DFT results

With r²SCAN, we obtain for the (101) surface of VW in Cmmm a WF of 4.14 eV.
Calculations on monoclinic CdGaF₅ in C2/c with HSEsol yield a formation enthalpy of -2.60 eV/atom.
Calculations on orthorhombic NaTlCu₁₂Al₁₆Th₂O₄₈(110) surface in Cmmm with r²SCAN (remark: may be polar) yield a specific surface energy of 1.60 J m-2.
With r²SCAN, we obtain for Hf3TaNi4InSn3 in P-42m a magnetization M of 0.00 μB per atom.